Computed values

formula, symmetry, theory, result
F11 O1 V4, "P1, no. 1", r2SCAN+U, spontaneous magnetization 0.41 T
In3 Mg1 Pt12, "P4/mmm, no. 123", r²SCAN, spectral reflectance R(λ) at 450 nm 61 %; spectral reflectance R(λ) at 550 nm 68 %; spectral reflectance R(λ) at 633 nm 63 %; spectral reflectance R(λ) at 650 nm 62 %
O6 Ti1 V2, "C2/m, no. 12", HSE06, calculated VBM–CBM gap 2.22 eV
SrHfCl6, R-3, r2SCAN+rVV10, CBM effective mass 3.20 m_e
Cu1 Dy2 Rb1 S3 Se1, "Cmcm, no. 63", r²SCAN, electron effective mass along a 0.31 m_e; electron m* (∥ b) 1.1 m_e; effective electron mass in the c direction 3.0 m_e
Fe1 K3 O8 P2, "P-3m1, no. 164", r2SCAN+U, V/N 13.5 A^3/atom
CaNiSiO4·H2O, "Cc, no. 9", HSE06, maximum magnitude of the atomic-sphere moment μ(Ni) 1.67 μ_B
Cr1 Cu1 Se3 Sr1, "P21/m, no. 11", r²SCAN, hole mass along the b-axis 0.32 m_e; valence-band hole effective mass at an angle of 4° to the reciprocal axis a* 4.5 m_e; hole effective mass at 4° from the c axis 38 m_e
BaAuIn4, Cmcm, r²SCAN, volume-specific absorption cross-section σ_abs/V of a small sphere in H₂O (400–700 nm) 15 μm²/μm³; volume-specific absorption cross-section σ_abs/V of a small sphere in H₂O (700–1350 nm) 3.3 μm²/μm³
C8H4N16O2, P21/c, HSE06, calculated smallest direct gap 2.80 eV; bandgap calculated with spin–orbit coupling (SOC) 2.80 eV
In1 Ni2 Sc1, "P63/mmc, no. 194", r²SCAN, Sc 3d projected DOS at the Fermi level (states/eV per Sc atom) 0.55; Ni 3d projected DOS at the Fermi level (states/eV per Ni atom) 0.64; In 5s projected DOS at the Fermi level (states/eV per In atom) 0.028; In 5p projected DOS at the Fermi level (states/eV per In atom) 0.53
H1 Na1 O7 Se2 Zn2, "Pnma, no. 62", r²SCAN, n(Zn 3d) per atom summed over filled states 10; normalized first moment of the occupied Zn 3d projected density of states about the VBM -4.09 eV; n(H 1s) per atom summed over filled states 0.3; normalized first moment of the occupied H 1s projected density of states about the VBM -6.15 eV; n(Se 4p) per atom summed over filled states 2.1; normalized first moment of the occupied Se 4p projected density of states about the VBM -4.73 eV
Ag6 Au1 Te4, "Cm, no. 8", r2SCAN+rVV10, density of states at the Fermi level with spin-orbit coupling 0.49 per eV per atom
La1 Pd2 Si2, "P4/nmm, no. 129", r²SCAN, "resistivity × MFP, worst axis 27.6 ×10⁻¹⁶ Ω m²"
double perovskite LiLa2MoO6, -, r2SCAN+U, hole effective mass at 13° from the c axis 6.8 m_e; hole mass along the b-axis 9.6 m_e; valence-band hole effective mass at an angle of 13° to the reciprocal axis a* 18 m_e
Cl6 Tl1 U1, "C2/m, no. 12", r2SCAN+rVV10, U–Cl nearest-neighbor distance 2.52 Å; Tl–Cl nearest-neighbor distance 3.36 Å
As3 Rh4 Ti1 Y2, "P-4m2, no. 115", r²SCAN, ε1 at 633 nm 10; absorptive part ε2 of the complex permittivity for 633 nm light 20
Ta2Nb6W, P-1, r²SCAN, "resistivity × MFP, worst axis 6.65 ×10⁻¹⁶ Ω m²"
Mo2 Sc1 Y1, "P4mm, no. 99", r²SCAN, "bare plasma frequency ωpl 3.89 eV; vF,rms 3.71 ×10⁵ m/s; ρλ 12.8 ×10⁻¹⁶ Ω m²; minimum unscreened plasma frequency 3.11 eV; plasma frequency along the direction where it is highest 4.22 eV; ρ × λ (best axis) 11.2 ×10⁻¹⁶ Ω m²"
Co2 In1 Sm6, "Immm, no. 71", r²SCAN, density of states at the Fermi level 0.70 per eV per atom
F6 Rh1 Sr1, "R-3, no. 148", r²SCAN, n-type DOS effective mass 4.1 m_e; Nc at 300 K 2.1e+20 cm^-3; energy offset of the next same-spin conduction band 2.56 eV; E_CBM(opposite spin) − E_CBM 2.35 eV; hole effective mass mp* 11 m_e; DOS effective mass m*_DOS (holes) 13 m_e
Y5Ag2, C2/c, r²SCAN, "bare plasma frequency ωpl 1.40 eV; vF,rms 1.74 ×10⁵ m/s; ρλ 46.7 ×10⁻¹⁶ Ω m²; minimum unscreened plasma frequency 1.18 eV; plasma frequency along the direction where it is highest 1.74 eV; ρ × λ (best axis) 31.7 ×10⁻¹⁶ Ω m²"
TlSb3S5, P21/c, r2SCAN+rVV10 shifted to the HSE06 gap, "n (λ = 589 nm, E at 18° to a) 3.51; refractive index nb at 589 nm 3.63; RI at 589 nm (41° from the c axis) 4.28"
As1 Pd4 Sn1, "Pnma, no. 62", r²SCAN, average Bader charge of Pd -0.21 e; average Bader charge of Sn 0.71 e; average Bader charge of As 0.11 e
Ba1 Co1 Ir1 P2, "I-4m2, no. 119", r²SCAN, average Bader charge of Ba 1.29 e; average Bader charge of Co 0.25 e; average Bader charge of Ir -0.52 e; average Bader charge of P -0.51 e
Cl8 O3 P2 Sn1, "P-1, no. 2", r2SCAN+rVV10 shifted to the HSE06 gap, "n (λ = 589 nm, E at 18° to a) 1.73; RI at 589 nm (49° from the c axis) 1.74; n(589 nm) at 39° from the b axis 1.76"
Mg1 Mn1 O8 Se2, "I-4m2, no. 119", r2SCAN+U, compression modulus 94 GPa
La6 N1 Zn2, "P21/c, no. 14", r²SCAN, density of states at the Fermi level 0.77 per eV per atom
ZrNiAl3, Pnma, r²SCAN, average Bader charge of Zr 1.20 e; average Bader charge of Ni -3.95 e; average Bader charge of Al 0.92 e
C16H20CuMo6N6O22, "P-1, no. 2", r2SCAN+rVV10, net magnetic moment μ 0.01 μB per atom
Ac2 O6 Se1, "Fm-3m, no. 225", r²SCAN, Se–O nearest-neighbor distance 1.80 Å; Ac–O nearest-neighbor distance 2.78 Å
Br6 Cs2 I1 P1, "Fm-3m, no. 225", r2SCAN+rVV10, density of states at the Fermi level with spin-orbit coupling 0.05 per eV per atom